Simulation summary

r2SCAN+rVV10 predicts that the reaction O-W(NtBu)2(NMe2)* → O-WH(NtBu)2* + MeN=CH2 (β-hydride elimination; following O-H* + W(NtBu)2(NMe2)2 → O-W(NtBu)2(NMe2)* + HNMe2; the grafted W is bonded to one O of the surface) on α-cristobalite SiO₂(101) with a single-silanol density of 4.9 nm⁻² (1.63 nm² cell) has a ΔZPE‡ of -0.13 eV and a change in zero-point energy on reaction to the separated products of -0.18 eV.
r2SCAN+rVV10 predicts that the reaction Si2Cl6(g) → Si2Cl5* + Cl* (dissociative adsorption) at the two atoms of one dimer (bare Si and bare Si) on otherwise passivated Si(001)-(2×1):Cl surface (2.36 nm² cell) has a ΔZPE‡ relative to the adsorbed pre-reaction complex of -0.01 eV, a ΔZPE‡ relative to the separated reactants of 0.00 eV, a zero-point energy correction to the adsorption energy before reaction of 0.01 eV and a zero-point energy correction to ΔE_rxn (separated reactants → product) of 0.04 eV.
r2SCAN+rVV10 gives the reaction Ti(OiPr)4 → Ti(OiPr)3* + OiPr* (dissociative adsorption) on uncovered Ge(100)-p(2×2) with buckled surface dimers (1.28 nm² cell) (remark: crowded by its periodic images) a ΔE_ZPE of the intrinsic activation barrier (adsorbed state → TS) of 0.00 eV and a zero-point correction to ETS, with the separated reactants as the zero of energy of 0.01 eV.
r2SCAN+rVV10 gives the reaction N-H* + P(NMe2)3 → N-P(NMe2)2* + HNMe2 (first ligand exchange) on β-Si₃N₄(0001) terminated with 6.0 NH₂ and 6.0 NH groups per nm² (1.50 nm² cell) a ΔZPE‡ relative to the adsorbed pre-reaction complex of -0.01 eV, a ΔZPE‡ relative to the separated reactants of -0.01 eV, a zero-point energy correction to the adsorption energy before reaction of 0.01 eV and a zero-point contribution to the reaction energy, with reactants and products each at infinite separation of -0.01 eV.
r2SCAN+rVV10 predicts that the etch step PF3(g) → F (on 1 Al) + PF2 (on 1 O) (PF3 breaking its P-F bond) on bare amorphous Al2O3 (1.11 nm² cell) (remark: one patch of a glass that a learned potential made) has a vibrational zero-point correction to ΔE‡ with respect to the pre-reaction adsorption complex of -0.01 eV, a ZPE correction to ETS (referenced to the separated reactants) of 0.01 eV, a ZPE correction to the reactant adsorption energy of 0.03 eV and a change in zero-point energy from the separated reactants to the product of 0.04 eV.
r2SCAN+rVV10 gives the reaction (O)2InMe* + H2O → (O)2In(OH)* + CH4 (co-reactant's ligand exchange; following O-H* + InMe3 → O-InMe2* + CH4 and then O-H* + O-InMe2* → (O)2InMe* + CH4; the grafted In is bonded to three O of the surface) on hydroxylated bixbyite In₂O₃(111), OH_br density = 3.4 nm⁻² (br = bridging) (1.78 nm² cell) a ΔE_ZPE of the intrinsic activation barrier (adsorbed state → TS) of -0.17 eV, a zero-point correction to ETS, with the separated reactants as the zero of energy of -0.05 eV, a zero-point energy correction to the adsorption energy before reaction of 0.12 eV and a ΔE_ZPE of the overall reaction, from separated reactants to separated products of 0.01 eV.
r2SCAN+rVV10 gives the etch step *HfF + HF(g) → *HfF-F + H (on 1 O), where F is shared with Hf (HF splitting its H-F bond; once the site has reacted with 1 HF) on pristine monoclinic HfO₂(1̄11) (1.31 nm² cell) (remark: the saddle covers only a later part of the step) a ZPE correction to Ea, referenced to the start of the path of 0.00 eV and a ZPE(TS) − ZPE(separated reactants) of 0.11 eV.